| Compound | System | Method | Remark | Quadrupole coupling C_Q of ¹¹⁵In [MHz] | Field-gradient asymmetry η |
|---|---|---|---|---|---|
| amorphous InGaZnO4 (cooled at 270 K/ps) | In atom (bonded to 6 O; 3.35 Å from the defect) at interstitial H (charge -1; as a hydroxyl; nearest metals Ga at 2.3 Å, Ga at 2.8 Å, In at 3.3 Å, In at 3.3 Å and In at 3.6 Å) | r²SCAN | such values missed their lab check, which had only other elements; a learned potential made the glass; metals trap two of the electrons, and in HSE06 such forms are almost never as stable as charge +1 | -183 | 0.75 |